A (0001)-oriented surface of α-boron [R-3m, No. 166] (4.2 Å thick layer) was studied in DFT (PBE) (remark: doubtful: it includes the strain energy of another functional's geometry), where its surface energy equals 3.4 J/m2.